Calculations on the product complex of the gas-phase ligand exchange Pt(CH2CHCH2)2 + GeH4 → PtH(CH2CHCH2) + GeH3CH2CHCH2 (singlet) with ωB97M-V//ωB97X-D3(BJ) (remark: not checked against measurements) yield an enthalpy at 298 K relative to the separated reactants of -40.6 kJ/mol.
Calculations on La-doped orthorhombic Pbcn Hf0.75Zr0.25O2 with 6.25% of cation sites doped and charge-compensating O vacancies on 1.56% of O sites (zero stress, one Hf23Zr7La2O63 special quasirandom structure (SQS)) with r2SCAN+rVV10 yield a volume per cation site of 36.64 Å³.
With HSE, we obtain for an O dangling bond (backed by one Si) near the interface of SiO2 on Si(111) (4.2 Å into the amorphous SiO2 from interface 1) (remark: one site in one model; shallow levels aren't counted; the defect moves or rebonds away from this site; its rebonding leaves an atom further out short of a bond) a stable charge with the Fermi level at the VBM of Si of 1 e and a stable charge with the Fermi level at the CBM of Si of 0.00 e.
Calculations on vacancy-mediated antimony diffusion in cubic Al2Au (space group Fm-3m) (substitutional on the Al site, paired with V_Al) with r²SCAN yield a Bader charge of Sb (in the lowest state) of 0.18 e, a magnetic moment of Sb (in the lowest state) of 0 μB, a relaxation volume (in the lowest state) of 6.4 Å³, a shortest Sb-Au distance (in the lowest state) of 2.69 Å and a shortest Sb-Al distance (in the lowest state) of 3.09 Å.
Calculations on the gas-phase ethyl/chloride exchange between CpRu(CO)2(C2H5) and TiCl4, forming CpRu(CO)2Cl and Ti(C2H5)Cl3 with PW6B95-D3(BJ)//ωB97X-D3(BJ) (remark: not checked against measurements) yield an activation enthalpy at 298 K (from separated reactants, singlet path) of 116.6 kJ/mol.
Calculations on the complex formed by beryllium incorporated on the aluminum sublattice and oxygen incorporated on the arsenic sublattice (Be_Al–O_As) in B3 AlAs (global-minimum configuration found for each charge state) with HSE (remark: not checked against measurements) yield a relaxation volume (charge 0) of -30.0 Å³, a slope of the formation energy with tensile biaxial strain in the (001) plane (charge 0) of 149 meV/%, a slope of the formation energy with tensile strain under uniaxial stress along [110] (charge 0, minimum over orientations) of 23 meV/% and a slope of the formation energy with tensile strain under uniaxial stress along [110] (charge 0, maximum over orientations) of 123 meV/%.
Calculations on randomly placed Ti atoms on Ir sites in cubic Ir (space group Fm-3m) (2.9 for every 100 atomic sites of the perfect crystal) with GGA-PBEsol yield a density of states at the Fermi level of 0.88 states/(eV atom).
Calculations on Sb-doped InAs (F-43m, 5.6×10²⁰ cm⁻³, 3.12% of As sites substituted) (periodically arranged neutral impurities, cell dimensions from r2SCAN+rVV10 for the undoped crystal, no spin-orbit interaction) with r²SCAN (remark: not checked against measurements) yield a number of free carriers per dopant in the host's bands of 0.00.
Calculations on the removal of one surface atom as NiO(g) on NiSi(010) (Pnma, b < a and b < c) with 21.3 O atoms per nm² adsorbed on the clean surface (surface area of 1.13 nm² per cell) with RPBE//r2SCAN+rVV10 (remark: not checked against measurements; a rebuilt layer, which a real surface needn't reach; an upper bound; the starting surface has a lower form) yield a removal energy (at the easiest site found, with any ligands taken from the surface) of 7.23 eV.
With transition-state theory on CCSD(T)//PBE0-D3(BJ), we obtain for the gas-phase reaction ZnMe(OEt) → ZnHMe + MeCHO (remark: not checked against measurements) a log10 of the high-pressure rate constant in s⁻¹ (200 °C) of -2.7, a log10 of the high-pressure rate constant in s⁻¹ (300 °C) of 0.2 and a log10 of the high-pressure rate constant in s⁻¹ (400 °C) of 2.2.
With optB88-vdW on rev-vdW-DF2 geometries, we obtain for an ordered monolayer of the amine C10H6F17N (R-NH2 → RNH2*, R = 1H,1H,2H,2H-perfluorodecyl) on (111) face of bare rhodium (1-molecule cell, 2.68 molecules/nm²) (remark: not checked against measurements; noisy by about 0.05 eV) a work function of the uncoated surface of 5.46 eV.
With optB86b-vdW, we obtain for an antiparallel bilayer of CdI2-type ZnCl2 on PtS2 midway between AbC AcB and AbC BaC stacking (sites labeled bottom to top, uppercase for anions and lowercase for cations, strained to the same lattice parameter) (remark: not checked against measurements) an energy relative to AbC AcB stacking of 13.03 meV per unit cell, an interlayer spacing between the facing atomic planes of 3.153 Å and an electrostatic potential step (vacuum above minus below) of 148.3 mV.
Calculations on the etch step (*Si)2(*SiCl)SiCl + Cl(g) → Si-Cl-Si, with the radical bridging the two atoms whose bond has parted (Cl• breaking the Si-Si dimer bond; doped with P; P in place of a subsurface Si, two bonds from the site) on (2×1)-reconstructed Si(100) carrying one Cl on every dimer atom (surface area of 1.18 nm² per cell) with r2SCAN+rVV10 (remark: not checked against measurements; a structure isn't fully relaxed; without the halogen atom's spin-orbit coupling) yield a reaction energy (from the separated reactants to the product) of -1.29 eV.
With TASK, we obtain for an O vacancy with 2 N in place of 2 O beside it near the interface of amorphous SiO2 on amorphous InGaZnO4 (within non-crystalline InGaZnO4, 1.3 Å from interface no. 1) (remark: one site in one model; one charge is only metastable; the glass itself may hold the carrier; includes a wider rearrangement of the stack; the same calculation in HSE06 missed its lab check) a transition level above valence band of amorphous InGaZnO4 (0/-1) of 3.23 eV and a transition level above valence band of amorphous InGaZnO4 (0/-2) of 2.88 eV.
Calculations on an adatom of Zr on free-standing monolayer h-BN with dielectric-dependent range-separated hybrid r2SCAN (remark: such values missed their lab check) yield a transition level above valence band (+1/0) of 3.73 eV and a transition level relative to the vacuum level (+1/0) of -4.12 eV.
Calculations on a (110) slab in vacuum with 10 cation layers cleaved from bulk rock-salt GaN (space group Fm-3m) (2×2 surface unit cell, area 50 Å², H2O adsorbed on both sides, 3 on each) with r2SCAN+rVV10 (remark: not checked against measurements; the film's outer layers changed phase) yield an excess stress per face along the cell's 5.96 Å edge (positive if tensile) of -7.09 N/m, an excess stress per face perpendicular to the cell's 5.96 Å edge (positive if tensile) of -2.93 N/m and a magnitude of the shear excess stress per face along the cell's 5.96 Å edge of 0.02 N/m.
With GGA-PBEsol, we obtain for the band of the Hf-O stretch of OH bonded to Hf (one mode per cell) at the reacting site after the step (O)2Hf(NEtMe)2* + H2O → (O)2Hf(NEtMe)(OH)* + HNEtMe (earlier: Hf(NEtMe)4 binds at O-H and loses NEtMe as HNEtMe, then the grafted group loses NEtMe as HNEtMe to another O-H) on amorphous SiO2 with 4.1 OH per nm² (1.5 nm² cell) (remark: such values missed their lab check in r2SCAN+rVV10; one small patch, and a learned potential made the glass; the product may have lower forms; less sure, as it couples to atoms that were held) a harmonic wavenumber of 684 cm-1.
With HISS, we obtain for hydrogen interstitial (H_i) in amorphous Sn-Zn oxide with Sn:Zn = 1:1 (site average) (remark: a learned potential made the glass; not checked against measurements) a transition level below conduction band (+1/-1, counting only the hydride at -1) of -0.72 eV.
With r²SCAN, we obtain for Ge (Fd-3m) with Cd on 3.12% of the Ge sites (1.4×10²¹ cm⁻³) (periodic array of neutral dopants, at the undoped r2SCAN lattice, no spin-orbit coupling, conduction band edge taken at L) (remark: not checked against measurements) an energy of the conduction valley at Γ relative to the band edge (undoped host) of -0.062 eV, a change on doping in the energy of the conduction valley at Γ relative to the band edge of 0.015 eV, an energy of the conduction valley at 0.81 of the way from Γ to X relative to the band edge (undoped host) of 0.346 eV and a change on doping in the energy of the conduction valley at 0.81 of the way from Γ to X relative to the band edge of 0.004 eV.
Calculations on the reaction Co(iPr-dad)2* → Co(CH3CH(CH3)NCHCNCH(CH3)CH3)(iPr-dad)* + H* on Co/Si-terminated CoSi(100) precovered with 3.8 I per nm² (1.56 nm² cell, iPr-dad: 1,4-diisopropyl-1,4-diazabutadiene) with r2SCAN+rVV10//rev-vdW-DF2 (remark: the same calculation in rev-vdW-DF2 missed its lab check on clean surfaces' barriers; the energy of spin polarization is rev-vdW-DF2's; the search may have missed a lower arrangement of the layer; the slab's lower magnetic state isn't used) yield an activation barrier from the adsorbed reactant of 1.00 eV.
Calculations on one H2O molecule in amorphous phase of LaAlO3 with r2SCAN+rVV10 (remark: not checked against measurements; a learned potential made the glass; for the intact gas, which may also react with the glass; may be too low, as a cell with no path isn't counted; in some cells the gas reacts beyond the saddle, or one of the path's saddles is unconfirmed, so the barrier may be too low, or a lower path may be missing) yield a barrier to permeation (highest point of the easiest path through the glass, relative to the free gas, median from one cell) of 1.53 eV, a barrier to permeation with zero-point energy (highest point of the easiest path through the glass, relative to the free gas, median from one cell) of 1.63 eV, a barrier to diffusion (highest point of the easiest path through the glass, relative to the lowest site, median from one cell) of 2.66 eV and a barrier to diffusion with zero-point energy (highest point of the easiest path through the glass, relative to the lowest site, median from one cell) of 2.66 eV.
With rev-vdW-DF2, we obtain for the reaction Ru(cymene)(chd)* → Ru(cyclo[C(CH(CH2)(CH3))CHCHC(CH3)CHCH])(chd)* + H* on Ru(10-15) precovered with 5.9 NH per nm² (1.69 nm² cell, chd: 1,3-cyclohexadiene, cymene: p-cymene) (remark: the layer rearranges into a higher form than its reference, and a lower one may exist; the search may have missed a lower arrangement of the layer; a lower path, on which other bonds change too, may exist) a C-H distance in the transition state (breaking bond) of 1.45 Å, a magnitude of the transition state's imaginary frequency (rigid slab) of 752 cm-1, a net Bader charge on the adsorbate in the transition state of -0.92 e and a zero-point correction to the forward barrier of -0.14 eV.
With transition-state theory on rev-vdW-DF2//r2SCAN+rVV10, we obtain for the ligand transfer O* + POCl3 → O-POCl2* + Cl*, which hands Cl to a top Mg atom (originally bonded to 5 O) on clean MgO(100) surface (surface area of 1.41 nm² per cell) (remark: not checked against measurements; a lower path may exist) a log10 of the rate of crossing the barrier in s⁻¹ (from the gas at 1 Torr, per free site, 150 °C) of 2.8, a log10 of the rate of crossing the barrier in s⁻¹ (from the gas at 1 Torr, per free site, 250 °C) of 2.5, a log10 of the rate of crossing the barrier in s⁻¹ (from the gas at 1 Torr, per free site, 350 °C) of 2.2, a log10 of the rate constant of crossing the barrier in s⁻¹ (from the start of the path, 150 °C) of 8.6, a log10 of the rate constant of crossing the barrier in s⁻¹ (from the start of the path, 250 °C) of 9.3 and a log10 of the rate constant of crossing the barrier in s⁻¹ (from the start of the path, 350 °C) of 9.8.
With r²SCAN, we obtain for vacant O site near the boundary between non-crystalline HfO2 and non-crystalline SiO2 (within non-crystalline SiO2, 1.5 Å from interface no. 1) (remark: one site in one model; the carrier is trapped on other atoms nearby; the same calculation in HSE06 missed its lab check) a transition level above valence band of amorphous HfO2 (0/-1) of 4.44 eV.